First-principles data

Within r2SCAN on HSE06 geometries, a defect pair of a Se-on-P substitution and a missing P atom (Se_P–V_P) in InP (charge +1, spin 1/2, about C1 symmetry, nucleus: In with 3 P at 2.56 to 2.62 Å and 1 In at 3.29 Å, 4.1 Å from the atom with the most spin) (remark: this charge is never the stable one; the isotropic part lacks core polarization; in a test radical the isotropic part was over 25% off the all-electron value) is found to have an isotropic ¹¹⁵In hyperfine coupling a of 1490 MHz and an axial ¹¹⁵In hyperfine coupling b (A∥ = a + 2b) of 55.8 MHz.
A defect pair of a Mo-on-In substitution and interstitial F (Mo_In–F_i) in cubic In2O3 (charge +1, spin 1/2, on the In site with 6 O at a mean 2.19 Å, about C1 symmetry, nucleus: In with 6 O at 2.13 to 2.22 Å, 3.42 Å from the atom with the most spin) was studied in DD-PBE0 on HSE06 geometries (remark: the isotropic part lacks core polarization), where its isotropic ¹¹⁵In hyperfine coupling a equals 135 MHz and its axial ¹¹⁵In hyperfine coupling b (A∥ = a + 2b) equals 2.05 MHz.
Within DD-PBE0 on HSE06 geometries, an In substitutional (In_C) in C (space group Fd-3m) (charge +1, spin 1, about C3v symmetry, nucleus: In with 12 C at 1.88 to 2.59 Å, part of the defect, 1.93 Å from the atom with the most spin) (remark: the isotropic part lacks core polarization) is found to have an isotropic ¹¹⁵In hyperfine coupling a of -348 MHz and an axial ¹¹⁵In hyperfine coupling b (A∥ = a + 2b) of -75.5 MHz.
A defect pair of an In-on-Hf substitution and a N-on-O substitution (In_Hf–N_O) in monoclinic HfO2 (space group P21/c) (charge +3, spin 1/2, on the O site with 3 Hf at a mean 2.08 Å, about C1 symmetry, nucleus: In with 6 O at 2.07 to 2.26 Å, part of the defect, 2.93 Å from the atom with the most spin) was studied in HSE06 (remark: the isotropic part lacks core polarization), where its isotropic ¹¹⁵In hyperfine coupling a equals -7.25 MHz and its axial ¹¹⁵In hyperfine coupling b (A∥ = a + 2b) equals 0.48 MHz.
A defect pair of a Be-on-Ga substitution and an In-on-Ga substitution (Be_Ga–In_Ga) in GaN (charge 0, spin 1/2, about C1 symmetry, nucleus: In with 4 N at 2.10 to 2.12 Å, part of the defect, 3.82 Å from the atom with the most spin) was studied in DD-PBE0 on HSE06 geometries (remark: the isotropic part lacks core polarization), where its isotropic ¹¹⁵In hyperfine coupling a equals -3.75 MHz and its axial ¹¹⁵In hyperfine coupling b (A∥ = a + 2b) equals 0.31 MHz.
Within r2SCAN on HSE06 geometries, a defect pair of a Li-on-Zn substitution and a Mg-on-Zn substitution (Li_Zn–Mg_Zn) in ZnGaInO4 (space group P2/m) (Ga and Zn ordered in rows, charge +1, spin 1, about Cs symmetry, nucleus: In with 6 O at 2.15 to 2.26 Å, 3.1 Å from the atom with the most spin, mean of 2 alike) (remark: the isotropic part lacks core polarization) is found to have an isotropic ¹¹⁵In hyperfine coupling a of -18.4 MHz and an axial ¹¹⁵In hyperfine coupling b (A∥ = a + 2b) of -0.43 MHz.
Within HSE06, a defect pair of an In-on-Sn substitution and an In-on-Sn substitution (In_Sn–In_Sn) in rutile SnO2 (space group P42/mnm) (charge +1, spin 3/2, about C1 symmetry, nucleus: In with 6 O at 2.07 to 2.30 Å, part of the defect, 2.29 Å from the atom with the most spin) (remark: a lower, rearranged state exists; a state with opposed spins is lower; the ground state is unsure; the isotropic part lacks core polarization) is found to have an isotropic ¹¹⁵In hyperfine coupling a of -33.7 MHz and an axial ¹¹⁵In hyperfine coupling b (A∥ = a + 2b) of -0.71 MHz.